Calculated properties

Compound & System & Method & Remark & Result \\
\hline
dissociation of H2S2O3 into H⁺ and HS2O3⁻ in aqueous solution & ligand, in any protonation state: thiosulfate & DLPNO-CCSD(T)/CBS//B3LYP-D4 plus ωB97M-V/SMD solvation with no outer waters and a literature proton hydration energy & the same calculation in ωB97M-V/SMD missed its lab check; the method's mean absolute error on like measurements is 3.2 log units & pKa at 25 °C -10.1 \\
gaseous SnCl3(NH2)⁻ & doublet, anion of: amidotrichlorotin & ωB97X-D3(BJ) & - & highest Hirshfeld spin population on one Cl atom 0.19; Hirshfeld spin population on the amido ligand 0.05 \\